Computed values

AgPdV$_2$S$_4$ in P-3m1, trigonal, (11-20) facet, d$_{slab}$ = 7.8 Å; GGA-PBEsol; magnetic moment per atom 0.11 μ_B/atom
Pt2Co4Ni3IrAl10 in Cm; GGA-PBEsol; magnetic moment per atom 0.10 μ_B/atom